Relaxed structures from a DFT study of interstitial H near the interface of amorphous SiO2 on monolayer MoS2

They can include metastable forms and reference structures, such as a clean host or a free molecule. Learned potentials proposed many of the starting structures, and made any amorphous part.

A periodic cell (H9Mo16O86S32Si41, charge +1), relaxed in r2SCAN+rVV10:
184
Lattice="12.6898 0 0 0 10.9897 0 0 0 22.2049" pbc="T T T"
H 8.861 2.742 0.261
S 0.943 -0.001 1.538
S 4.095 0 1.539
S 2.52 2.758 1.533
S 5.667 2.755 1.528
S 12.065 2.754 1.516
S 0.941 5.504 1.536
S 4.103 5.498 1.547
S 7.255 5.512 1.532
S 10.467 5.522 1.516
S 5.678 8.247 1.537
S 12.042 8.239 1.537
S 8.866 8.261 1.528
S 7.259 10.973 1.524
S 10.464 10.967 1.515
S 8.866 2.747 1.619
S 2.531 8.241 1.571
Mo 0.942 1.837 3.087
Mo 4.1 1.838 3.089
Mo 7.236 1.811 3.078
Mo 10.497 1.807 3.071
Mo 2.519 4.58 3.101
Mo 5.691 4.578 3.099
Mo 8.87 4.632 3.071
Mo 12.035 4.587 3.08
Mo 0.931 7.327 3.103
Mo 4.113 7.324 3.11
Mo 7.277 7.339 3.081
Mo 10.453 7.337 3.085
Mo 2.521 10.082 3.109
Mo 5.686 10.076 3.096
Mo 8.861 10.082 3.082
Mo 12.04 10.07 3.087
S 8.873 2.75 4.594
S 12.045 2.757 4.627
S 7.286 5.509 4.646
S 10.449 5.508 4.64
S 8.86 8.251 4.64
S 10.45 10.981 4.63
S 0.927 0.009 4.657
S 4.105 0.016 4.654
S 7.273 0.003 4.651
S 2.518 2.746 4.656
S 5.687 2.743 4.654
S 0.923 5.492 4.656
S 4.108 5.489 4.663
S 2.519 8.245 4.666
S 5.705 8.245 4.651
S 12.031 8.247 4.655
O 11.085 1.425 7.109
H 4.519 8.536 7.286
O 4.531 9.492 7.379
H 10.737 0.62 7.508
O 10.953 4.016 7.66
H 11.974 6.923 7.672
H 10.168 8.342 7.687
O 9.619 9.145 7.692
O 11.051 6.703 7.832
O 0.601 2.767 7.905
Si 11.659 2.613 8.047
O 7.13 9.863 7.97
Si 5.596 10.094 8.45
O 5.224 0.665 8.612
Si 10.81 5.3 8.653
Si 8.357 9.092 8.709
O 3.064 2.164 8.832
O 7.956 7.572 9.089
Si 1.515 2.352 9.198
O 9.296 5.333 9.198
O 5.486 3.123 9.421
Si 4.526 1.835 9.474
O 6.582 5.409 9.47
O 11.355 2.275 9.618
O 0.879 0.934 9.738
O 11.973 5.15 9.76
Si 7.996 6.125 9.781
O 5.507 9.336 9.868
O 8.694 9.842 10.094
O 4.018 5.105 10.241
Si 5.51 4.497 10.269
Si 12.101 1.085 10.444
O 1.283 3.475 10.361
O 1.626 6.071 10.427
O 11.149 10.767 10.379
O 3.703 7.628 10.645
Si 0.56 4.884 10.712
Si 3.121 6.189 11.025
Si 9.654 10.71 11.027
O 9.073 1.242 11.115
O 4.377 1.512 11.051
Si 4.503 8.941 11.058
O 3.414 10.114 11.292
O 8.092 6.084 11.396
O 5.847 4.359 11.855
O 12.396 1.48 11.986
O 10.535 5.971 11.989
Si 3.707 0.495 12.111
O 9.103 3.667 12.173
O 0.162 5 12.292
O 6.944 2.132 12.406
Si 8.568 2.147 12.364
Si 9.115 5.29 12.358
O 5.415 8.737 12.384
O 0.696 10.084 12.491
O 9.694 10.093 12.53
O 2.329 1.149 12.631
O 3.109 5.976 12.639
O 12.494 7.615 12.741
Si 0.802 0.675 12.869
Si 11.856 6.139 12.906
Si 6.03 3.297 13.056
O 4.74 0.095 13.299
Si 0.659 8.782 13.447
Si 5.747 9.831 13.543
O 7.272 10.333 13.512
O 9.037 1.338 13.71
O 4.621 2.792 13.686
O 2.183 8.24 13.665
Si 8.825 10.704 13.774
O 8.836 5.604 13.908
Si 2.747 6.755 14.013
O 6.847 3.902 14.33
O 0.423 0.888 14.416
O 11.375 6.003 14.451
O 1.558 6.027 14.871
O 4.102 6.852 14.909
O 0.03 9.288 14.869
O 5.495 9.131 14.966
Si 9.868 6.047 15.066
Si 4.018 2.861 15.196
O 2.771 3.854 15.194
O 9.332 10.09 15.162
O 9.289 7.478 15.539
Si 0.243 10.745 15.56
O 3.526 1.411 15.706
Si 4.777 7.983 15.845
Si 6.721 3.683 15.932
Si 1.757 4.837 15.96
O 5.143 3.444 16.221
O 9.881 5 16.298
Si 9.217 8.916 16.262
O 7.544 2.36 16.417
O 0.463 3.963 16.443
O 1.592 10.721 16.444
O 11.718 0.233 16.47
O 3.622 8.701 16.726
O 7.324 4.924 16.796
Si 2.636 0.86 16.938
O 5.892 7.416 16.898
O 7.833 9.158 17.099
O 10.495 8.935 17.238
O 2.4 5.465 17.319
Si 8.805 4.924 17.503
O 9.569 1.134 17.576
O 1.852 2.074 17.66
Si 11.128 0.851 17.83
Si 8.325 2.114 17.826
Si 0.572 3.069 17.819
Si 6.637 8.432 17.943
O 3.606 0.111 17.99
Si 3.823 9.5 18.123
O 11.938 2.217 18.178
O 8.912 3.546 18.346
O 9.123 6.167 18.463
O 5.414 9.36 18.528
O 12.635 8.528 18.738
Si 11.121 9.109 18.713
H 6.734 0.836 18.781
Si 2.074 5.27 18.91
O 7.333 1.561 18.982
O 0.931 4.102 19.018
O 11.226 10.715 19.01
O 2.698 8.918 19.13
O 7.368 7.839 19.263
H 3.971 4.19 19.357
O 1.515 6.619 19.573
Si 8.848 7.255 19.625
Si 1.296 8.217 19.591
O 3.422 4.887 19.724
O 10.073 8.329 19.698
O 8.782 6.575 21.095
O 0.954 8.763 21.079
H 7.941 6.175 21.335
H 1.702 8.828 21.682

A periodic cell (H9Mo16O86S32Si41, net moment 1 μB), relaxed in r2SCAN+rVV10:
184
Lattice="12.6898 0 0 0 10.9897 0 0 0 22.2049" pbc="T T T"
H 8.764 2.734 0.276
S 3.996 0.015 1.505
S 7.172 0.002 1.498
S 2.424 2.763 1.504
S 5.584 2.767 1.498
S 11.977 2.751 1.494
S 0.844 5.506 1.506
S 3.995 5.508 1.514
S 7.121 5.546 1.472
S 10.369 5.517 1.505
S 2.424 8.249 1.542
S 11.939 8.225 1.515
S 5.571 8.267 1.505
S 8.759 8.259 1.51
S 10.37 10.931 1.474
S 0.838 10.983 1.512
S 8.813 2.775 1.63
Mo 10.442 1.731 3.048
Mo 8.699 4.709 3.048
Mo 0.851 1.831 3.06
Mo 7.148 1.825 3.052
Mo 4.008 1.851 3.055
Mo 2.418 4.59 3.071
Mo 5.588 4.599 3.063
Mo 11.958 4.584 3.055
Mo 0.833 7.321 3.077
Mo 4.006 7.335 3.074
Mo 7.156 7.348 3.055
Mo 10.348 7.334 3.065
Mo 2.422 10.09 3.076
Mo 5.584 10.095 3.061
Mo 8.765 10.08 3.058
Mo 11.938 10.05 3.065
S 8.809 2.776 4.535
S 0.831 0.003 4.627
S 4.005 0.032 4.617
S 7.176 0.017 4.619
S 2.426 2.751 4.623
S 5.596 2.759 4.619
S 11.961 2.758 4.597
S 0.83 5.493 4.633
S 4.003 5.502 4.628
S 7.145 5.541 4.644
S 10.354 5.498 4.609
S 11.933 8.231 4.634
S 2.419 8.253 4.633
S 5.59 8.264 4.612
S 8.751 8.25 4.615
S 10.356 10.947 4.626
H 4.855 8.779 6.84
O 11.143 1.362 7.119
H 11.758 6.676 7.159
O 4.612 9.557 7.352
H 10.79 0.547 7.491
O 10.979 3.963 7.663
H 10.245 8.363 7.704
O 11.019 6.644 7.776
O 9.709 9.174 7.757
O 0.637 2.734 7.916
Si 11.695 2.563 8.039
O 7.201 9.867 8.005
Si 5.658 10.097 8.455
Si 10.83 5.261 8.63
O 5.29 0.66 8.704
Si 8.425 9.089 8.735
O 3.104 2.147 8.865
O 8.028 7.562 9.091
Si 1.55 2.335 9.209
O 9.335 5.3 9.236
O 5.514 3.138 9.443
Si 4.566 1.841 9.513
O 6.615 5.42 9.482
O 11.391 2.245 9.621
O 0.923 0.918 9.768
O 11.99 5.136 9.751
Si 8.04 6.118 9.784
O 5.533 9.297 9.853
O 8.729 9.816 10.145
Si 5.539 4.515 10.28
O 4.052 5.131 10.257
O 1.31 3.468 10.364
O 1.645 6.064 10.436
O 11.191 10.748 10.414
Si 12.139 1.07 10.456
Si 0.577 4.876 10.699
O 3.689 7.65 10.695
Si 3.133 6.195 11.04
O 9.112 1.232 11.136
O 4.411 1.558 11.101
Si 4.531 8.949 11.053
Si 9.695 10.699 11.055
O 3.468 10.148 11.286
O 8.118 6.086 11.404
O 5.874 4.37 11.869
O 12.429 1.475 12.001
O 10.562 5.985 11.991
Si 3.746 0.513 12.133
O 9.14 3.668 12.179
O 0.179 4.991 12.285
O 6.977 2.139 12.406
Si 8.602 2.149 12.372
Si 9.146 5.293 12.357
O 5.448 8.749 12.38
O 0.74 10.081 12.506
O 9.737 10.099 12.568
O 2.362 1.15 12.662
O 3.12 5.963 12.655
O 12.535 7.611 12.746
Si 0.835 0.674 12.883
Si 11.887 6.138 12.901
Si 6.059 3.3 13.059
O 4.768 0.093 13.326
Si 0.695 8.778 13.458
Si 5.78 9.829 13.548
O 7.302 10.342 13.516
O 9.061 1.348 13.727
O 4.654 2.792 13.699
O 2.216 8.235 13.689
Si 8.851 10.715 13.794
O 8.866 5.603 13.909
Si 2.776 6.746 14.029
O 6.881 3.897 14.336
O 0.446 0.884 14.428
O 11.406 6.007 14.448
O 1.592 6.023 14.898
O 4.137 6.842 14.917
O 0.058 9.283 14.877
O 5.542 9.112 14.966
Si 9.9 6.053 15.062
Si 4.054 2.857 15.209
O 2.81 3.854 15.215
O 9.341 10.104 15.189
O 9.318 7.486 15.528
Si 0.269 10.739 15.57
O 3.555 1.408 15.717
Si 6.76 3.676 15.938
Si 4.814 7.975 15.85
Si 1.794 4.832 15.985
O 5.184 3.431 16.232
O 9.916 5.006 16.293
Si 9.237 8.914 16.273
O 7.588 2.356 16.423
O 11.744 0.228 16.479
O 0.499 3.954 16.46
O 1.621 10.718 16.451
O 3.659 8.704 16.721
O 7.36 4.921 16.795
Si 2.668 0.852 16.949
O 5.92 7.404 16.91
O 7.854 9.144 17.112
O 10.518 8.933 17.24
O 2.434 5.453 17.346
Si 8.841 4.929 17.501
O 9.6 1.127 17.597
O 1.886 2.065 17.674
Si 11.16 0.838 17.847
Si 8.364 2.119 17.838
Si 0.605 3.059 17.837
O 3.638 0.101 17.996
Si 6.662 8.417 17.962
Si 3.848 9.488 18.13
O 11.971 2.205 18.187
O 8.958 3.552 18.341
O 9.154 6.184 18.442
O 5.437 9.345 18.54
O 12.665 8.513 18.7
Si 11.151 9.094 18.716
H 6.792 0.833 18.823
Si 2.101 5.26 18.94
O 7.363 1.587 18.994
O 0.961 4.089 19.035
O 11.262 10.699 19.018
O 2.715 8.903 19.119
O 7.395 7.83 19.28
H 3.929 4.1 19.506
O 1.539 6.615 19.582
Si 8.877 7.239 19.638
Si 1.31 8.213 19.59
O 10.102 8.316 19.695
O 3.441 4.885 19.765
O 0.921 8.78 21.047
O 8.83 6.522 21.078
H 7.98 6.239 21.431
H 1.582 8.718 21.749

A periodic cell (H9Mo16O86S32Si41, net moment 1 μB), relaxed in r2SCAN+rVV10:
184
Lattice="12.6898 0 0 0 10.9897 0 0 0 22.2049" pbc="T T T"
H 10.343 4.468 0.342
S 10.351 5.422 1.353
S 0.823 0.031 1.52
S 3.99 0.038 1.511
S 7.161 0.033 1.508
S 10.343 0.023 1.517
S 2.411 2.788 1.5
S 5.579 2.783 1.497
S 8.749 2.752 1.491
S 11.941 2.755 1.492
S 3.994 5.536 1.503
S 7.154 5.537 1.491
S 0.841 5.552 1.493
S 2.417 8.286 1.545
S 5.583 8.285 1.509
S 8.772 8.291 1.527
S 11.909 8.283 1.544
Mo 8.759 4.599 3.014
Mo 11.933 4.605 3.014
Mo 0.832 1.869 3.064
Mo 3.996 1.876 3.057
Mo 7.164 1.867 3.059
Mo 10.342 1.863 3.058
Mo 2.411 4.619 3.058
Mo 5.581 4.615 3.052
Mo 0.817 7.365 3.075
Mo 4.003 7.359 3.069
Mo 7.18 7.364 3.053
Mo 10.336 7.418 3.14
Mo 2.411 10.124 3.083
Mo 5.578 10.119 3.069
Mo 8.742 10.117 3.076
Mo 11.933 10.119 3.089
S 10.325 0.041 4.617
S 0.828 0.056 4.643
S 3.997 0.059 4.624
S 7.156 0.051 4.63
S 2.414 2.792 4.619
S 5.583 2.791 4.616
S 8.757 2.795 4.606
S 11.931 2.807 4.59
S 0.809 5.522 4.608
S 4 5.525 4.619
S 7.184 5.523 4.593
S 10.34 5.52 4.568
S 2.415 8.279 4.63
S 5.595 8.271 4.606
S 8.725 8.297 4.655
S 11.943 8.296 4.668
H 4.873 8.801 6.81
O 11.176 1.35 7.114
H 11.81 6.691 7.216
O 4.62 9.562 7.344
H 10.785 0.55 7.481
O 10.98 3.952 7.666
H 10.25 8.359 7.707
O 11.029 6.633 7.778
O 9.714 9.169 7.762
O 0.646 2.734 7.922
Si 11.705 2.556 8.042
O 7.206 9.861 8.008
Si 5.662 10.089 8.456
Si 10.834 5.25 8.632
O 5.297 0.649 8.721
Si 8.428 9.081 8.739
O 3.108 2.134 8.87
O 8.032 7.554 9.091
Si 1.554 2.325 9.214
O 9.337 5.293 9.23
O 5.514 3.133 9.442
Si 4.57 1.834 9.521
O 6.617 5.413 9.48
O 11.392 2.232 9.62
O 0.924 0.907 9.766
O 11.993 5.121 9.753
Si 8.042 6.109 9.783
O 5.529 9.274 9.845
O 8.731 9.806 10.151
Si 5.54 4.511 10.278
O 4.055 5.132 10.254
O 1.314 3.455 10.373
O 1.644 6.051 10.438
O 11.193 10.736 10.418
Si 12.14 1.057 10.457
Si 0.578 4.862 10.704
O 3.675 7.648 10.706
Si 3.131 6.187 11.043
O 9.115 1.222 11.139
O 4.414 1.56 11.111
Si 4.529 8.942 11.052
Si 9.697 10.688 11.06
O 3.475 10.149 11.281
O 8.12 6.074 11.402
O 5.871 4.362 11.868
O 12.432 1.463 12.001
O 10.564 5.975 11.99
Si 3.75 0.509 12.137
O 9.145 3.658 12.18
O 0.18 4.979 12.289
O 6.979 2.132 12.406
Si 8.604 2.14 12.374
Si 9.148 5.283 12.357
O 5.449 8.743 12.378
O 0.747 10.069 12.508
O 9.738 10.089 12.573
O 2.363 1.141 12.666
O 3.119 5.947 12.656
O 12.539 7.601 12.743
Si 0.837 0.662 12.885
Si 11.888 6.129 12.902
Si 6.059 3.292 13.058
O 4.768 0.083 13.331
Si 0.698 8.765 13.459
O 7.301 10.331 13.52
Si 5.78 9.819 13.55
O 9.06 1.338 13.73
O 4.656 2.78 13.701
O 2.218 8.22 13.693
Si 8.851 10.705 13.799
O 8.868 5.595 13.908
Si 2.777 6.731 14.032
O 6.879 3.894 14.331
O 0.443 0.871 14.43
O 11.407 6.002 14.448
O 1.594 6.007 14.902
O 4.139 6.826 14.918
O 0.058 9.27 14.877
O 5.54 9.097 14.966
Si 9.9 6.044 15.063
Si 4.06 2.842 15.213
O 2.815 3.838 15.221
O 9.339 10.094 15.195
O 9.315 7.476 15.53
Si 0.27 10.725 15.572
O 3.563 1.393 15.721
Si 6.767 3.665 15.933
Si 4.815 7.959 15.851
Si 1.798 4.816 15.99
O 5.192 3.415 16.233
O 9.92 4.995 16.292
Si 9.234 8.902 16.277
O 7.604 2.348 16.404
O 1.626 10.701 16.446
O 11.748 0.21 16.485
O 0.502 3.937 16.464
O 3.659 8.684 16.724
O 7.364 4.909 16.793
Si 2.671 0.835 16.95
O 5.922 7.387 16.91
O 7.851 9.13 17.117
O 10.514 8.918 17.245
O 2.437 5.436 17.352
Si 8.845 4.911 17.5
O 9.6 1.107 17.596
O 1.887 2.045 17.675
Si 8.363 2.102 17.83
Si 0.607 3.04 17.839
Si 11.159 0.822 17.852
O 3.639 0.08 17.998
Si 6.662 8.398 17.966
Si 3.847 9.467 18.134
O 11.972 2.188 18.19
O 8.96 3.532 18.335
O 9.16 6.163 18.445
O 5.435 9.321 18.546
O 12.663 8.494 18.699
Si 11.15 9.078 18.72
H 6.774 0.815 18.786
Si 2.102 5.243 18.945
O 7.343 1.569 18.964
O 0.964 4.069 19.04
O 11.263 10.682 19.022
O 2.712 8.884 19.122
O 7.396 7.805 19.281
H 3.938 4.096 19.516
O 1.533 6.596 19.586
Si 8.88 7.219 19.638
Si 1.305 8.194 19.592
O 10.104 8.296 19.7
O 3.44 4.874 19.774
O 0.912 8.76 21.048
O 8.836 6.501 21.081
H 7.99 6.181 21.412
H 1.572 8.705 21.752

A periodic cell (H9Mo16O86S32Si41, charge -1), relaxed in r2SCAN+rVV10:
184
Lattice="12.6898 0 0 0 10.9897 0 0 0 22.2049" pbc="T T T"
H 8.757 1.576 0.279
S 8.749 2.684 1.15
S 0.805 0.123 1.427
S 3.979 0.126 1.415
S 7.147 0.089 1.403
S 10.34 0.082 1.413
S 2.394 2.89 1.418
S 5.567 2.9 1.403
S 11.926 2.903 1.412
S 0.803 5.638 1.444
S 3.992 5.625 1.433
S 5.577 8.351 1.435
S 7.208 5.59 1.482
S 10.296 5.599 1.506
S 8.752 8.348 1.456
S 2.4 8.369 1.473
S 11.9 8.35 1.46
Mo 7.192 1.955 2.907
Mo 10.301 1.954 2.91
Mo 0.809 1.959 2.97
Mo 3.991 1.965 2.959
Mo 2.399 4.716 2.988
Mo 5.58 4.719 2.996
Mo 11.918 4.72 3.006
Mo 3.989 7.448 2.997
Mo 0.806 7.456 3.015
Mo 7.161 7.453 3.011
Mo 10.333 7.46 3.035
Mo 2.397 10.219 2.992
Mo 5.561 10.201 2.978
Mo 8.734 10.188 2.977
Mo 11.923 10.194 2.999
Mo 8.74 4.741 3.14
S 0.813 0.147 4.547
S 10.307 0.146 4.502
S 3.987 0.157 4.528
S 7.153 0.155 4.511
S 8.745 2.835 4.519
S 2.403 2.873 4.524
S 5.592 2.864 4.509
S 11.902 2.868 4.505
S 3.985 5.616 4.55
S 5.569 8.379 4.537
S 0.822 5.617 4.563
S 7.12 5.647 4.605
S 10.369 5.641 4.613
S 2.405 8.384 4.556
S 8.732 8.387 4.568
S 11.923 8.388 4.581
H 4.944 9.001 6.601
H 10.998 6.36 6.788
H 10.534 0.907 6.942
O 11.419 1.232 7.129
O 4.652 9.609 7.294
O 10.947 3.863 7.693
O 11.02 6.518 7.747
H 10.313 8.305 7.76
O 9.722 9.075 7.764
O 0.692 2.724 7.95
Si 11.758 2.507 8.037
O 7.23 9.804 8.03
Si 5.681 10.05 8.443
Si 10.812 5.174 8.646
O 5.353 0.605 8.802
Si 8.454 9.017 8.751
O 3.145 2.097 8.92
O 8.055 7.496 9.14
Si 1.586 2.294 9.24
O 9.328 5.196 9.304
O 5.54 3.098 9.499
O 6.608 5.387 9.537
Si 4.605 1.793 9.571
O 11.425 2.188 9.62
O 0.96 0.87 9.781
O 11.979 5.088 9.768
Si 8.048 6.054 9.829
O 5.484 9.174 9.789
O 8.756 9.757 10.161
Si 5.542 4.475 10.333
O 4.051 5.083 10.312
Si 12.165 1.008 10.449
O 1.323 3.42 10.399
O 11.219 10.687 10.435
O 1.636 6.013 10.466
Si 0.568 4.822 10.712
O 3.656 7.602 10.781
Si 4.537 8.897 11.043
O 9.132 1.178 11.149
Si 3.115 6.136 11.089
Si 9.722 10.644 11.062
O 4.44 1.532 11.165
O 3.503 10.119 11.288
O 8.119 6.031 11.452
O 5.875 4.327 11.924
O 12.452 1.411 12.001
O 10.566 5.956 12.02
Si 3.769 0.464 12.167
O 9.169 3.617 12.199
O 0.171 4.932 12.302
O 5.498 8.723 12.344
O 7.001 2.095 12.425
Si 8.626 2.099 12.385
Si 9.161 5.241 12.388
O 0.774 10.019 12.53
O 9.763 10.05 12.58
O 2.38 1.092 12.694
O 3.087 5.884 12.702
O 12.562 7.556 12.77
Si 0.85 0.616 12.895
Si 11.898 6.09 12.921
Si 6.079 3.243 13.1
O 4.777 0.023 13.364
Si 0.716 8.722 13.489
Si 5.813 9.772 13.542
O 7.325 10.309 13.514
O 9.089 1.301 13.741
O 2.231 8.172 13.741
O 4.679 2.732 13.751
Si 8.876 10.667 13.802
O 8.892 5.534 13.945
Si 2.784 6.679 14.078
O 0.448 0.832 14.437
O 6.915 3.826 14.372
O 11.43 5.959 14.471
O 4.171 6.769 14.928
O 5.604 9.014 14.943
O 0.063 9.237 14.898
O 1.622 5.974 14.988
Si 9.926 5.997 15.092
O 9.353 10.05 15.198
Si 4.086 2.805 15.266
O 2.844 3.806 15.282
O 9.339 7.433 15.547
Si 0.285 10.695 15.588
O 3.588 1.357 15.772
Si 4.859 7.906 15.848
Si 6.798 3.613 15.977
Si 1.838 4.781 16.071
O 5.224 3.379 16.273
O 9.959 4.953 16.323
Si 9.25 8.864 16.286
O 1.65 10.66 16.448
O 11.776 0.197 16.508
O 7.617 2.29 16.464
O 0.537 3.908 16.537
O 3.705 8.661 16.697
O 7.407 4.861 16.817
O 5.952 7.336 16.918
Si 2.686 0.787 16.988
O 7.865 9.09 17.12
O 10.532 8.901 17.246
O 2.482 5.391 17.436
Si 8.884 4.868 17.532
O 9.627 1.062 17.635
O 1.888 1.98 17.717
Si 11.188 0.786 17.887
Si 8.393 2.057 17.883
Si 0.633 2.997 17.906
O 3.642 0.015 18.032
Si 6.687 8.349 17.98
Si 3.868 9.403 18.133
O 11.986 2.156 18.239
O 9.006 3.489 18.363
O 9.19 6.128 18.463
O 5.452 9.262 18.554
O 12.683 8.437 18.659
Si 11.175 9.035 18.722
H 6.727 0.87 18.851
O 7.403 1.525 19.038
Si 2.123 5.2 19.023
O 11.308 10.634 19.04
O 0.996 4.015 19.11
O 2.735 8.772 19.088
O 7.425 7.765 19.291
O 1.493 6.544 19.644
Si 1.306 8.148 19.586
Si 8.907 7.179 19.665
O 10.128 8.263 19.699
O 3.5 4.801 19.762
H 3.548 4.836 20.722
O 0.906 8.802 20.996
O 8.889 6.477 21.099
H 8.086 6.126 21.503
H 1.525 8.745 21.739

A periodic cell (H9Mo16O86S32Si41, charge -1), relaxed in r2SCAN+rVV10:
184
Lattice="12.6898 0 0 0 10.9897 0 0 0 22.2049" pbc="T T T"
H 9.709 3.504 0.323
S 8.745 2.953 1.201
S 11.8 2.874 1.448
S 0.663 0.118 1.486
S 3.831 0.12 1.516
S 10.157 0.092 1.467
S 6.985 0.158 1.524
S 5.453 2.833 1.528
S 2.264 2.869 1.492
S 0.68 5.629 1.48
S 3.834 5.593 1.5
S 6.968 5.595 1.469
S 10.2 5.638 1.474
S 2.255 8.361 1.53
S 5.415 8.358 1.496
S 8.58 8.37 1.484
S 11.76 8.368 1.493
Mo 0.667 1.952 3.037
Mo 10.157 1.982 2.953
Mo 8.598 4.656 2.961
Mo 11.776 4.705 3.011
Mo 7.013 7.422 3.03
Mo 10.171 7.457 3.043
Mo 8.556 10.186 3.047
Mo 11.759 10.201 3.039
Mo 3.824 1.951 3.072
Mo 2.241 4.695 3.056
Mo 5.411 4.668 3.061
Mo 0.65 7.446 3.055
Mo 3.832 7.428 3.056
Mo 2.238 10.201 3.063
Mo 5.408 10.181 3.072
Mo 6.969 1.924 3.172
S 11.737 2.874 4.538
S 0.643 0.129 4.605
S 3.818 0.119 4.622
S 10.149 0.143 4.551
S 2.226 2.865 4.615
S 8.614 2.871 4.569
S 0.639 5.61 4.606
S 3.83 5.6 4.613
S 7.027 5.583 4.577
S 10.155 5.588 4.554
S 5.429 8.32 4.589
S 8.578 8.346 4.597
S 2.241 8.358 4.613
S 11.748 8.371 4.606
S 6.988 0.074 4.655
S 5.383 2.868 4.663
H 4.91 8.953 6.659
H 10.578 0.967 6.873
H 11.722 6.532 7.021
O 11.46 1.245 7.135
O 4.632 9.54 7.376
O 11.026 3.896 7.673
H 10.289 8.264 7.654
O 9.732 9.059 7.688
O 11.101 6.569 7.758
O 0.746 2.737 7.939
Si 11.812 2.527 8.028
O 7.244 9.8 7.983
Si 5.712 10.049 8.448
Si 10.897 5.204 8.629
Si 8.482 9.03 8.697
O 5.394 0.617 8.755
O 3.198 2.109 8.888
O 8.08 7.522 9.124
Si 1.644 2.302 9.225
O 9.41 5.264 9.259
Si 4.656 1.799 9.54
O 5.6 3.098 9.476
O 6.688 5.376 9.505
O 11.481 2.212 9.611
O 1.012 0.881 9.766
O 12.059 5.079 9.753
Si 8.11 6.077 9.801
O 5.582 9.239 9.844
O 8.808 9.799 10.084
Si 5.612 4.478 10.304
O 4.125 5.095 10.277
Si 12.216 1.024 10.434
O 1.399 3.425 10.392
O 1.71 6.02 10.44
O 11.271 10.704 10.415
Si 0.646 4.827 10.701
O 3.738 7.613 10.734
Si 9.763 10.662 11.018
O 9.182 1.197 11.115
O 4.484 1.53 11.131
Si 3.193 6.15 11.055
Si 4.595 8.911 11.055
O 3.54 10.117 11.294
O 8.187 6.042 11.423
O 5.942 4.337 11.896
O 12.502 1.428 11.985
O 10.634 5.949 11.993
Si 3.814 0.477 12.149
O 9.221 3.626 12.178
O 0.248 4.947 12.289
O 7.054 2.102 12.404
Si 8.679 2.106 12.359
Si 9.223 5.249 12.364
O 5.521 8.718 12.379
O 0.824 10.035 12.509
O 9.777 10.046 12.528
O 2.429 1.11 12.679
O 3.166 5.903 12.669
O 12.614 7.57 12.74
Si 0.898 0.631 12.878
Si 11.962 6.099 12.899
Si 6.14 3.258 13.076
O 4.83 0.052 13.345
Si 0.77 8.733 13.462
O 7.364 10.305 13.532
Si 5.844 9.789 13.556
O 9.142 1.298 13.708
O 4.738 2.752 13.725
O 2.286 8.182 13.707
Si 8.922 10.665 13.772
O 8.953 5.553 13.918
Si 2.844 6.691 14.045
O 6.977 3.843 14.346
O 0.49 0.84 14.419
O 11.49 5.974 14.448
O 1.675 5.976 14.94
O 4.22 6.783 14.909
O 0.121 9.24 14.875
O 5.599 9.064 14.967
Si 9.986 6.009 15.07
Si 4.149 2.821 15.241
O 9.435 10.051 15.157
O 2.897 3.809 15.251
O 9.4 7.441 15.534
Si 0.349 10.696 15.567
O 3.665 1.37 15.754
Si 4.889 7.914 15.85
Si 6.858 3.633 15.952
Si 1.888 4.788 16.03
O 5.282 3.407 16.245
O 10.02 4.956 16.293
Si 9.303 8.879 16.26
O 7.673 2.306 16.435
O 1.729 10.662 16.401
O 11.852 0.185 16.507
O 0.59 3.912 16.501
O 3.727 8.623 16.725
O 7.472 4.878 16.795
O 6.006 7.345 16.894
Si 2.753 0.792 16.957
O 7.903 9.118 17.064
O 10.564 8.916 17.246
O 2.529 5.408 17.39
Si 8.949 4.876 17.508
O 9.69 1.073 17.591
O 1.942 1.98 17.681
Si 8.454 2.065 17.85
Si 11.246 0.794 17.868
Si 0.691 3.002 17.871
Si 6.745 8.366 17.945
O 3.701 0.017 18.006
Si 3.916 9.405 18.137
O 12.044 2.166 18.215
O 9.07 3.495 18.334
O 9.274 6.134 18.437
O 5.506 9.266 18.536
O 0.052 8.465 18.63
Si 11.229 9.05 18.711
H 6.791 0.872 18.818
O 7.469 1.524 19.004
Si 2.18 5.215 18.978
O 11.35 10.65 19.033
O 1.058 4.024 19.071
O 2.782 8.81 19.12
O 7.509 7.79 19.239
O 1.547 6.555 19.602
Si 8.968 7.183 19.636
Si 1.351 8.16 19.575
O 3.564 4.819 19.704
O 10.205 8.257 19.701
H 3.628 4.846 20.663
O 8.759 6.45 21.04
O 0.906 8.768 20.992
H 9.498 6.247 21.629
H 1.496 8.699 21.758
